When gaseous Y(iPr)Cl2 (name: dichloro(isopropyl)yttrium) is calculated with ωB97M-V//ωB97X-D3(BJ), the C 2p share of the orbital emptied by vertical ionization is 64 %, the H 1s share of the orbital emptied by vertical ionization is 13 %, the Y 4d share of the orbital emptied by vertical ionization is 11 %, the share of the orbital emptied by vertical ionization that lies outside the free atoms' occupied shells is 5 % and the root-mean-square radius of the orbital emptied by vertical ionization is 1.6 Å.
We ran ωB97M-V//ωB97X-D3(BJ) on gaseous ScEt2(NH2) (name: amidodiethylscandium) and found that its C 2p share of the orbital emptied by vertical ionization is 68 %, its Sc 3d share of the orbital emptied by vertical ionization is 15 %, its H 1s share of the orbital emptied by vertical ionization is 8 %, its C 2s share of the orbital emptied by vertical ionization is 4 %, its share of the orbital emptied by vertical ionization that lies outside the free atoms' occupied shells is 4 % and its root-mean-square radius of the orbital emptied by vertical ionization is 2.0 Å.